Calculated properties

When Zr<sub>4</sub>Bi<sub>2</sub>Sb (I-42d) is calculated with r2SCAN, the reflectance at 450 nm is 41 %, the reflectance at 550 nm is 44 %, the reflectance at 633 nm is 45 % and the reflectance at 650 nm is 46 %.